Relaxed structures from a DFT study of CH3C(C)NH2 adsorbed on Pt(111)

They can include metastable forms and reference structures, such as a clean host or a free molecule. Learned potentials proposed many of the starting structures, and made any amorphous part.

A slab (C3H5NPt76), relaxed in rev-vdW-DF2 with the first 38 atoms held:
85
Lattice="12.1874 0 0 -6.0937 10.5546 0 0 0 25" pbc="T T F"
Pt 0 0 6
Pt 4.811 0.555 6
Pt 9.622 1.111 6
Pt 2.245 1.667 6
Pt 7.056 2.222 6
Pt -0.321 2.777 6
Pt 4.49 3.333 6
Pt 9.301 3.889 6
Pt 1.924 4.444 6
Pt 6.735 5 6
Pt -0.641 5.555 6
Pt 4.169 6.111 6
Pt -3.207 6.666 6
Pt 1.604 7.222 6
Pt 6.414 7.777 6
Pt -0.962 8.333 6
Pt 3.849 8.888 6
Pt -3.528 9.444 6
Pt 1.283 9.999 6
Pt 3.207 0.37 8.283
Pt 8.018 0.926 8.283
Pt 0.641 1.481 8.283
Pt 5.452 2.037 8.283
Pt 10.263 2.592 8.283
Pt 2.886 3.148 8.283
Pt 7.697 3.703 8.283
Pt 0.321 4.259 8.283
Pt 5.132 4.814 8.283
Pt -2.245 5.37 8.283
Pt 2.566 5.925 8.283
Pt 7.377 6.481 8.283
Pt 0 7.036 8.283
Pt 4.811 7.592 8.283
Pt -2.566 8.147 8.283
Pt 2.245 8.703 8.283
Pt -5.132 9.258 8.283
Pt -0.321 9.814 8.283
Pt 4.49 10.369 8.283
Pt 6.412 0.743 10.539
Pt 11.228 1.301 10.54
Pt 8.649 2.412 10.54
Pt -1.282 4.075 10.541
Pt 8.329 5.183 10.535
Pt 5.773 6.302 10.539
Pt -1.596 6.847 10.534
Pt 3.209 7.407 10.54
Pt -4.166 7.975 10.537
Pt 0.645 8.51 10.538
Pt 5.461 9.088 10.542
Pt -1.921 9.63 10.54
Pt 2.886 10.188 10.536
Pt 1.619 0.212 10.568
Pt 3.849 1.858 10.569
Pt 1.292 2.962 10.567
Pt 6.065 3.518 10.575
Pt 3.531 4.622 10.572
Pt 0.981 5.718 10.577
Pt -0.002 0.013 12.847
Pt 4.847 0.527 12.832
Pt 9.622 1.125 12.833
Pt 7.075 2.231 12.843
Pt -0.364 2.793 12.831
Pt 9.295 3.912 12.838
Pt 6.751 5.024 12.842
Pt -0.668 5.586 12.845
Pt 4.191 6.173 12.827
Pt -3.207 6.679 12.825
Pt 1.603 7.272 12.846
Pt 6.423 7.798 12.835
Pt -0.96 8.34 12.839
Pt 3.852 8.921 12.834
Pt -3.521 9.442 12.838
Pt 1.296 10.017 12.835
Pt 2.225 1.613 12.938
Pt 1.865 4.549 12.925
Pt 4.572 3.356 12.962
C 2.89 3.162 14.018
C 2.612 3.453 15.39
H 1.155 2.042 15.496
H 3.834 5.208 15.479
N 1.684 2.743 16.025
C 3.385 4.473 16.161
H 4.204 3.967 16.7
H 2.747 4.988 16.893
H 1.372 2.997 16.958

A slab (C3H5NPt76), relaxed in rev-vdW-DF2 with the first 38 atoms held:
85
Lattice="12.1874 0 0 -6.0937 10.5546 0 0 0 25" pbc="T T F"
Pt 0 0 6
Pt 4.811 0.555 6
Pt 9.622 1.111 6
Pt 2.245 1.667 6
Pt 7.056 2.222 6
Pt -0.321 2.777 6
Pt 4.49 3.333 6
Pt 9.301 3.889 6
Pt 1.924 4.444 6
Pt 6.735 5 6
Pt -0.641 5.555 6
Pt 4.169 6.111 6
Pt -3.207 6.666 6
Pt 1.604 7.222 6
Pt 6.414 7.777 6
Pt -0.962 8.333 6
Pt 3.849 8.888 6
Pt -3.528 9.444 6
Pt 1.283 9.999 6
Pt 3.207 0.37 8.283
Pt 8.018 0.926 8.283
Pt 0.641 1.481 8.283
Pt 5.452 2.037 8.283
Pt 10.263 2.592 8.283
Pt 2.886 3.148 8.283
Pt 7.697 3.703 8.283
Pt 0.321 4.259 8.283
Pt 5.132 4.814 8.283
Pt -2.245 5.37 8.283
Pt 2.566 5.925 8.283
Pt 7.377 6.481 8.283
Pt 0 7.036 8.283
Pt 4.811 7.592 8.283
Pt -2.566 8.147 8.283
Pt 2.245 8.703 8.283
Pt -5.132 9.258 8.283
Pt -0.321 9.814 8.283
Pt 4.49 10.369 8.283
Pt 1.6 0.184 10.524
Pt 6.423 0.759 10.546
Pt 11.22 1.299 10.537
Pt 3.851 1.847 10.533
Pt 1.283 2.964 10.537
Pt 6.102 3.523 10.538
Pt 3.531 4.631 10.532
Pt 0.96 5.737 10.546
Pt 5.774 6.298 10.541
Pt 3.194 7.413 10.526
Pt 5.442 9.079 10.528
Pt 2.873 10.202 10.54
Pt 8.676 2.45 10.595
Pt -1.29 4.069 10.562
Pt 8.354 5.179 10.573
Pt -1.599 6.832 10.558
Pt -4.17 7.946 10.568
Pt 0.608 8.522 10.594
Pt -1.916 9.609 10.579
Pt 12.163 0.015 12.84
Pt 4.811 0.591 12.835
Pt 9.62 1.117 12.846
Pt 2.264 1.685 12.836
Pt -0.282 2.725 12.831
Pt 4.511 3.343 12.83
Pt 1.99 4.425 12.839
Pt 6.7 5.015 12.826
Pt 4.167 6.126 12.837
Pt 1.641 7.225 12.838
Pt 6.327 7.834 12.842
Pt 3.818 8.9 12.83
Pt -3.578 9.539 12.837
Pt 1.282 10.025 12.846
Pt 7.062 2.239 12.853
Pt -0.49 5.497 12.852
Pt -3.34 6.83 12.859
Pt -0.97 8.327 12.932
Pt 9.289 3.862 13.047
C -2.127 5.463 13.941
C -2.51 6.539 14.812
N -1.48 7.596 14.949
H -0.602 7.231 15.341
H -1.825 8.37 15.528
H 7.974 5.641 15.745
C -3.47 6.419 15.96
H -4.002 7.368 16.129
H -2.928 6.148 16.884

A slab (C3H5NPt76), relaxed in rev-vdW-DF2 with the first 38 atoms held:
85
Lattice="12.1874 0 0 -6.0937 10.5546 0 0 0 25" pbc="T T F"
Pt 0 0 6
Pt 4.811 0.555 6
Pt 9.622 1.111 6
Pt 2.245 1.667 6
Pt 7.056 2.222 6
Pt -0.321 2.777 6
Pt 4.49 3.333 6
Pt 9.301 3.889 6
Pt 1.924 4.444 6
Pt 6.735 5 6
Pt -0.641 5.555 6
Pt 4.169 6.111 6
Pt -3.207 6.666 6
Pt 1.604 7.222 6
Pt 6.414 7.777 6
Pt -0.962 8.333 6
Pt 3.849 8.888 6
Pt -3.528 9.444 6
Pt 1.283 9.999 6
Pt 3.207 0.37 8.283
Pt 8.018 0.926 8.283
Pt 0.641 1.481 8.283
Pt 5.452 2.037 8.283
Pt 10.263 2.592 8.283
Pt 2.886 3.148 8.283
Pt 7.697 3.703 8.283
Pt 0.321 4.259 8.283
Pt 5.132 4.814 8.283
Pt -2.245 5.37 8.283
Pt 2.566 5.925 8.283
Pt 7.377 6.481 8.283
Pt 0 7.036 8.283
Pt 4.811 7.592 8.283
Pt -2.566 8.147 8.283
Pt 2.245 8.703 8.283
Pt -5.132 9.258 8.283
Pt -0.321 9.814 8.283
Pt 4.49 10.369 8.283
Pt 6.416 0.733 10.54
Pt 11.233 1.289 10.532
Pt 3.855 1.849 10.543
Pt 8.666 2.404 10.539
Pt 1.292 2.956 10.54
Pt 6.102 3.516 10.533
Pt -1.277 4.068 10.542
Pt 3.539 4.631 10.544
Pt 0.965 5.737 10.54
Pt 3.215 7.402 10.544
Pt 0.644 8.512 10.531
Pt 2.896 10.175 10.54
Pt 1.616 0.173 10.564
Pt 8.351 5.19 10.564
Pt 5.786 6.303 10.563
Pt -1.609 6.844 10.563
Pt -4.166 7.964 10.56
Pt 5.464 9.059 10.561
Pt -1.936 9.624 10.567
Pt -0.02 0.044 12.83
Pt 4.833 0.567 12.842
Pt 9.627 1.109 12.837
Pt 2.254 1.687 12.841
Pt 7.077 2.213 12.833
Pt -0.305 2.787 12.837
Pt 4.501 3.336 12.834
Pt 9.32 3.864 12.842
Pt 1.941 4.45 12.833
Pt 6.731 4.957 12.835
Pt -0.603 5.544 12.845
Pt 1.626 7.221 12.839
Pt -0.9 8.337 12.83
Pt 3.848 8.898 12.847
Pt 1.296 10.005 12.834
Pt 4.171 6.108 12.853
Pt -3.15 6.612 12.913
Pt 6.371 7.773 12.939
Pt -3.495 9.504 12.964
C -4.16 7.964 14.044
C -3.985 7.648 15.428
H 6.415 6.69 15.526
H -1.939 8.261 15.521
N 7.237 6.991 16.061
C -2.787 8.095 16.198
H -3.016 9.054 16.692
H 7.361 6.654 17.011
H -2.509 7.36 16.968

A slab (C3H5NPt76), relaxed in rev-vdW-DF2 with the first 38 atoms held:
85
Lattice="12.1874 0 0 -6.0937 10.5546 0 0 0 25" pbc="T T F"
Pt 0 0 6
Pt 4.811 0.555 6
Pt 9.622 1.111 6
Pt 2.245 1.667 6
Pt 7.056 2.222 6
Pt -0.321 2.777 6
Pt 4.49 3.333 6
Pt 9.301 3.889 6
Pt 1.924 4.444 6
Pt 6.735 5 6
Pt -0.641 5.555 6
Pt 4.169 6.111 6
Pt -3.207 6.666 6
Pt 1.604 7.222 6
Pt 6.414 7.777 6
Pt -0.962 8.333 6
Pt 3.849 8.888 6
Pt -3.528 9.444 6
Pt 1.283 9.999 6
Pt 3.207 0.37 8.283
Pt 8.018 0.926 8.283
Pt 0.641 1.481 8.283
Pt 5.452 2.037 8.283
Pt 10.263 2.592 8.283
Pt 2.886 3.148 8.283
Pt 7.697 3.703 8.283
Pt 0.321 4.259 8.283
Pt 5.132 4.814 8.283
Pt -2.245 5.37 8.283
Pt 2.566 5.925 8.283
Pt 7.377 6.481 8.283
Pt 0 7.036 8.283
Pt 4.811 7.592 8.283
Pt -2.566 8.147 8.283
Pt 2.245 8.703 8.283
Pt -5.132 9.258 8.283
Pt -0.321 9.814 8.283
Pt 4.49 10.369 8.283
Pt 1.607 0.201 10.532
Pt 11.221 1.299 10.538
Pt 3.859 1.869 10.539
Pt 8.642 2.401 10.539
Pt 1.281 2.982 10.526
Pt 6.078 3.512 10.539
Pt -1.305 4.07 10.532
Pt 8.303 5.181 10.543
Pt -1.63 6.845 10.534
Pt -4.182 7.964 10.529
Pt 0.629 8.513 10.545
Pt 5.455 9.086 10.533
Pt -1.931 9.639 10.533
Pt 6.438 0.7 10.619
Pt 3.525 4.667 10.588
Pt 0.941 5.761 10.571
Pt 5.733 6.299 10.58
Pt 3.204 7.411 10.573
Pt 2.883 10.174 10.561
Pt 0.038 0.05 12.837
Pt 9.609 1.163 12.828
Pt 2.247 1.696 12.827
Pt -0.344 2.792 12.829
Pt 9.253 3.891 12.836
Pt 1.881 4.405 12.842
Pt -0.744 5.522 12.84
Pt -3.252 6.662 12.836
Pt 6.457 7.799 12.826
Pt -1.054 8.338 12.813
Pt -3.545 9.475 12.833
Pt 4.762 0.58 12.853
Pt 7.019 2.27 12.856
Pt 4.468 3.366 12.858
Pt 6.692 5.019 12.852
Pt 1.445 7.149 12.859
Pt 3.951 8.997 12.851
Pt 1.219 10.041 12.934
Pt 4.143 6.129 13.085
C 3.161 7.614 13.984
C 2.015 7.821 14.826
N 1.604 9.238 14.934
H 2.35 9.823 15.333
H 0.753 9.329 15.501
H 1.96 5.914 15.797
C 1.632 6.944 15.984
H 0.541 6.937 16.129
H 2.109 7.307 16.912
